β-Si3N4(0001) with 6.0 NH2/nm² and 6.0 NH/nm², band of the symmetric N-H stretch of NH2 bonded to Si (one mode per cell) at the reacting site after the step N-H* + Hf(NMe2)4 → N-Hf(NMe2)3* + HNMe2, supercell cross-section 1.5 nm² / rev-vdW-DF2 (remark: the product may have lower forms) / average length of the stretching bonds: 1.023 Å
PbSnSSe monolayer of the SnS structure type whose top side carries Sn and S and whose bottom side carries Pb and Se, homogeneous ferroelectric switching, lattice constants fixed, s the path length over all atoms / r2SCAN+rVV10 (remark: not checked against measurements) / relative energy at path length s = 0.85 Å (initial state taken as zero): 24.9 meV per 4-atom cell / relative energy at path length s = 0.94 Å (initial state taken as zero): 7.3 meV per 4-atom cell / relative energy at path length s = 1.04 Å (initial state taken as zero): 0.0 meV per 4-atom cell
a-In-Ga-Sn-O (In:Ga:Sn = 4:1:1) containing an H_i defect, 155-atom supercell, sample 6 / r2SCAN + transition-state theory (remark: a learned potential made the glass; the activation energy is too high, to judge by measurements on In-Ga-Zn oxides) / activation energy Ea for diffusion of the defect with charge +1 between 100 and 400 °C: 1.40 eV / log D0 (base 10, D0 in cm²/s) from the Arrhenius relation D = D0 exp(-Ea/kT), q = +1, 100 to 400 °C: -1.1
H at a subsurface interstitial site of the Al/Ru-terminated RuAl(110) surface, H: 1.3 at./nm², strongest-binding site 2.15–4.3 Å deep / RPBE on rescaled rev-vdW-DF2 geometries (remark: the same calculation in rev-vdW-DF2 missed its lab check on pure metals) / absorption energy of H relative to ½ H2(g) (negative = exothermic): 0.49 eV / ΔE relative to on-surface H: 1.04 eV
Ga2O3 in the amorphous state, O atom (neighbours Ga at 1.82 Å (which has 4 O), Ga at 1.89 Å (4 O), Ga at 1.93 Å (4 O)), pristine, quenched model 5, 1 eV broadening, energies calibrated against the measured ZnO peak / r2SCAN with half a core hole (remark: not checked against measurements; a learned potential made the glass) / oxygen K-edge photoabsorption cross section at peak 1 of 3: 0.90 Mb / oxygen K-edge photoabsorption cross section at peak 2 of 3: 1.08 Mb / O K-edge XANES peak cross-section (peak 3 of 3): 1.37 Mb
α-Al2O3 (space group R-3c), Be on Al's site, net spin 2 μB at charge +1 and 1 μB at charge 0 / r2SCAN meta-GGA (remark: from an extrapolated curve; such barriers missed their lab check, and real ones can be far lower) / classical hole-capture energy barrier from the crossing of the configuration-coordinate curves, initial charge 0: 0.10 eV / nonradiative hole capture barrier in the Marcus approximation, charge state 0 before capture: 0.10 eV
MgCl2(10-14) surface, ligand transfer Cl* + SiI(CH3)3 → I* + SiCl(CH3)3, which hands I to a top Mg atom (originally bonded to 5 Cl), 1.56 nm^2 surface supercell / r2SCAN+rVV10 / product-state length of the new I-Mg bond: 2.76 Å
HfO2 (polar orthorhombic, Pca2_1) co-doped with Y on 6.25% and Gd on 6.25% of cation sites, with charge-compensating vacancies on 3.12% of the O sublattice, cell relaxed to zero stress, single Hf28Y2Gd2O62 SQS, all units switched together via the tetragonal structure / r2SCAN+rVV10 / average displacement of the anions with respect to the cations: 0.417 Å / effective anion charge averaged over the switching path: -1.99 e
Cu incorporated on the Si sublattice where Si-terminated CoSi2(111) meets N-terminated WC-type TaN(0001) in a coincidence lattice, solute at its lowest-energy site, one per 0.86 nm², with TaN strained -2.2% and -2.2% to fit a 7:12 surface-cell match at 10.9° rotation / r2SCAN meta-GGA (remark: an idealized interface, with no sites tried inside the TaN; a lower structure may exist; the clean interface may be only metastable) / shortest Cu–Si interatomic distance involving the solute: 2.39 Å / shortest Cu–Co interatomic distance involving the solute: 2.47 Å / shortest Cu–N interatomic distance involving the solute: 2.96 Å / QTAIM charge of the Cu solute: -0.01 e / atomic volume of the Cu solute (Voronoi): 13.5 Å^3
regular C-C bond plus N near the SiO2-on-4H-SiC interface, polar faces, model 4, d = 1.1 Å into 4H-SiC, interface 1: SiO2/Si-face 4H-SiC(0001) / TASK (remark: one site in one model; shallow levels aren't counted; the passivant doesn't stay bonded at the defect; the defect moves or rebonds away from this site; includes a wider rearrangement of the stack) / stable charge state at the VBM of 4H-SiC: 1 e / equilibrium defect charge with EF aligned to the bottom of the conduction band of 4H-SiC: -1 e
4H-carborundum (space group P63mc, No. 186), niobium-on-silicon substitution, 4H, site Si_k, charge 0, 2S = 1, n_def = 1 × 10²⁰ cm⁻³, directional avg. / HSE06 (partly with r2SCAN force constants) + T-matrix and Boltzmann transport (remark: the same calculation in r2SCAN missed its lab check; leaves out scattering by the defect's spin or reorientation; rough, as its electronic state depends on the k-points; the force constants are rough) / lattice thermal conductivity at room temperature with a boundary scattering length of 20 nm: 25.5 W/(m K) / lattice thermal conductivity at room temperature with a boundary scattering length of 100 nm: 52.3 W/(m K) / lattice thermal conductivity at room temperature with a boundary scattering length of 1000 nm: 77.0 W/(m K)
amorphous InGaZnO_x (In/Ga/Zn molar ratio 5/1/6), O atom (bonded to 1 Ga and 3 Zn; 2.76 Å from the defect) at an O vacancy holding two H (charge 0; as one H on metal and a hydroxyl; the missing O was bonded to 2 In and 1 Ga; nearest metals Ga at 1.9 Å, In at 2.3 Å, In at 2.5 Å, Zn at 3.2 Å and Zn at 3.8 Å) / r2SCAN meta-GGA (remark: such values missed their lab check; a learned potential made the glass; it may ionize in a larger cell) / ¹⁷O NMR quadrupolar coupling parameter C_Q: 2.35 MHz / asymmetry ηQ of the quadrupole coupling tensor: 0.30